## ScV<sub>2</sub>N<sub>2</sub>Br (P-6m2)
DFT-LDA results
density of states within about 0.2 eV of the Fermi level: 0.756 states/eV per atom

## MgSnN<sub>2</sub> (R3m), +2% biaxial strain in the (11-20) plane
GGA-PBEsol results
lattice constant a: 3.446 Å
lattice constant c: 17.15 Å
density: 4.909 g/cm³
mean distance to the nearest neighbour: 2.057 Å
shortest distance from Mg to its first shell of neighbours: 2.076 Å
longest distance from Mg to its first shell of neighbours: 2.194 Å

## cubic PbTiO<sub>3</sub>
GGA-PBEsol results
density: 8.345 g/cm³
mean distance to the nearest neighbour: 2.123 Å
lattice constant a: 3.921 Å
shortest distance from Pb to another atom: 2.773 Å
expt.: a = 3.96 Å (cubic perovskite); PbTiO3 (P4mm): density 7.9 g/cm³ (single crystal)

## GeSi<sub>2</sub>C<sub>2</sub>Sn (Imm2)
MACE-MPA-0 (machine-learned potential) results
bulk modulus: 86 GPa

## HfTa5C6 (P-3m1)
PET-OMAD-S (machine-learned potential) results
bulk modulus: 294 GPa

## ScSb<sub>3</sub>Te<sub>6</sub>, sheet
GGA-PBEsol results
calculated band gap: 0.69 eV

## Rb<sub>2</sub>CaH<sub>4</sub> (I4/mmm), -3% biaxial strain in the (110) plane, other dimensions held
WC results
hole mass (harmonic mean over directions): 1.191 m_e
energy relative to the unstrained cell: 5.858 meV/atom
mean in-plane stress, positive in tension: -1.639 GPa

## TaW<sub>6</sub> (I4/mmm), +1.5% biaxial strain in the (001) plane, other dimensions held
GGA-PBE results
mean distance to the nearest neighbour: 2.785 Å
shortest distance from W to its first shell of neighbours: 2.776 Å
longest distance from W to its first shell of neighbours: 2.832 Å